reactant adduct in the vapor-phase ligand-exchange step NbI5 + BH3 → NbHI4 + BH2I, total electron spin 0 / ωB97X-D3(BJ) / niobium–iodine distance for the bond that the reaction cleaves: 2.72 Å / Mayer bond order (MBO) of the Nb–I bond cleaved during the reaction: 1.03 / boron–hydrogen distance for the bond that the reaction cleaves: 1.20 Å / Mayer bond order (MBO) of the B–H bond cleaved during the reaction: 0.97 / Nb-H bond distance (bond that forms during the reaction): 3.72 Å / Mayer bond index of the Nb-H bond that the reaction creates: 0.00
gaseous NbI⁺, quartet, cation of: niobium monoiodide / ωB97X-D3(BJ) / R_Nb–I: 2.500 Å
gaseous NbI, name: niobium monoiodide / ωB97X-D3(BJ) / R_Nb–I: 2.616 Å
post-reaction complex of the ligand exchange NbI5 + AlH(CH3)2 → NbHI4 + Al(CH3)2I in the gas phase, total electron spin 0 / ωB97X-D3(BJ) / niobium–iodine distance for the bond that the reaction cleaves: 2.81 Å / Mayer bond order (MBO) of the Nb–I bond cleaved during the reaction: 0.81 / aluminum–hydrogen distance for the bond that the reaction cleaves: 2.82 Å / Mayer bond order (MBO) of the Al–H bond cleaved during the reaction: 0.00 / Nb-H bond distance (bond that forms during the reaction): 1.69 Å / Mayer bond index of the Nb-H bond that the reaction creates: 0.86
first-order saddle point on the gas-phase ligand-exchange pathway from NbI5 + SiH2Cl2 to NbClI4 + SiH2ClI, S = 0 pathway / ωB97X-D3(BJ) / bond-breaking Nb···I distance: 2.81 Å / Mayer bond order (MBO) of the Nb–I bond being broken: 0.81 / bond-breaking Si···Cl distance: 2.27 Å / Mayer bond order (MBO) of the Si–Cl bond being broken: 0.72 / incipient Nb–Cl bond distance: 2.62 Å / Mayer bond order of the developing niobium–chlorine bond: 0.56